Computed values

Task: estimate the linear response in r2SCAN result for Ca3ZnAl2Si3 (P-62m) (spin-orbit: if heavy).
Answer: electron-phonon coupling λ 0.52

Task: estimate the DFT-r2SCAN result for KNaPtO2 (Pmmn).
Answer: energy of formation -1.21 eV per atom

Task: estimate the DFT-HSE06 result for Pd6ZrO8 (Fm-3m).
Answer: computed band gap 2.77 eV

Task: estimate the DFT-r2SCAN result for Cd2Te3O8 (C2/c) (temperature: 300).
Answer: lattice thermal conductivity along c at 300 K by the Boltzmann equation in r2SCAN 1.49 W/(m K)

Q: What does HSE06+D3 give for Ga16W2O24Se3S (Pm)?
A: The volume is 11.6 Å³ per atom.

Q: What does DFT-PBEsol give for TiSnF6 (C2)?
A: The density is 3.81 g/cm³ and the energy above competing phases is 9 meV/atom.

Task: estimate the DFT-r2SCAN result for GdYCu2O4(10-10) (P-3m1).
Answer: ionization potential 4.81 eV

Q: What does isotropic Eliashberg theory in PBEsol give for Li2Pd2H3 (Cmmm)?
A: The superconducting temperature by isotropic Eliashberg theory is 1.5 K.

Q: What does DFT-HSE06 give for Hf2Ru3Sb2 (R3m)?
A: The computed band gap is 1.08 eV.

Q: What does DFT-r2SCAN give for Li2Zr3Pt2AuIn3(110) (I-4m2)?
A: The surface energy is 1.75 J/m².

Task: estimate the DFT-HSE06 result for Pd3As2Se4 (C2/c).
Answer: computed least direct gap 1.11 eV

Task: estimate the DFT-r2SCAN result for NbGa2Al(001) (I4/mmm).
Answer: surface energy 1.85 J/m²